crystal; case; method; shortest bond from adsorbate Ru to surface Al [Å]; shortest bond from adsorbate Ru to surface Ru [Å]; shortest bond from adsorbate C to surface Ru [Å]; shortest bond from adsorbate C to surface Al [Å]; shortest bond from adsorbate O to surface Al [Å]; shortest bond from adsorbate O to surface Ru [Å]
Ru(CH3C(O)CHC(CH2)O)(acac) adsorbed on Al/Ru-terminated RuAl(110); acac: acetylacetonate; rev-vdW-DF2; 2.46; 2.86; 2.17; 2.43; 1.96; 2.13